Simulation summary

Crystal, Symmetry, Case, Method, Remark, Substitution energy [eV]
AlCu4CoRu2, "R3m, rhombohedral", "substitutional zinc impurity at the aluminum site, 1 in 4", PET-OMat-S (machine-learned potential), -, 1.0
BaH2At, "Cm, monoclinic", "substitutional bromine impurity at the astatine site (22-fold site), 1 in 8", PBEsol, -, -0.8
KNbO3, P4mm, "Se substituting for O (next to 2 Nb), 1 in 24", PBEsol, -, 5.3
Ru2B3, "P63/mmc, hexagonal", "substitutional iron impurity at the ruthenium site, 1 in 16", PBEsol, -, 0.3
MoWZr2S8, "Pm, monoclinic", "substitutional niobium impurity at the zirconium site (site 2 of 2), 1 in 8", SevenNet-0 (machine-learned potential), doubtful: it includes the strain energy of another functional's geometry, 0.8
Ga2Sc6N, "Fm-3m, cubic", "substitutional mercury impurity at the gallium site, 1 in 8", OFR2, doubtful: it includes the strain energy of another functional's geometry, 0.1
Zn3Rh2Y, "P6/mmm, hexagonal", "substitutional lithium impurity at the zinc site, 1 in 18", r2SCAN+SOC, doubtful: it includes the strain energy of another functional's geometry, 0.6
Sn3Si4Ge7, "R3, rhombohedral", "substitutional carbon impurity at the germanium site (site 2 of 3), 1 in 14", PBEsol, -, 1.8
B3Si, "Imma, orthorhombic", "substitutional sulfur impurity at the boron site (site 2 of 4), 1 in 48", HSE06, -, 4.9
YB6, "Pm-3m, cubic", "substitutional chlorine impurity at the boron site, 1 in 24", r2SCAN, doubtful, 4.4
NaAg3S2, Fd-3m, "Au substituting for Ag, 1 in 12", PBEsol, -, 0.1
SbAs3Te6, "P21/m, monoclinic", "substitutional silicon impurity at the arsenic site (site 1 of 3), 1 in 12", vdW-DF2, doubtful: it includes the strain energy of another functional's geometry, 0.5
alpha-SnO, -, "substitutional silver impurity at the tin site, 1 in 16", LDA, doubtful: it includes the strain energy of another functional's geometry, 2.3
Ga7P3As4, "R3, rhombohedral", "substitutional mercury impurity at the gallium site (site 3 of 3), 1 in 14", r2SCAN, -, 2.1
ordered In1.5Ga0.5O3, "R-3, rhombohedral", "substitutional germanium impurity at the gallium site (site 2 of 2), 1 in 4", LDA, doubtful, 0.8
LiBC4N4, "P-43m, cubic", "substitutional zinc impurity at the boron site, 1 in 4", PET-OMat-S (machine-learned potential), -, 2.6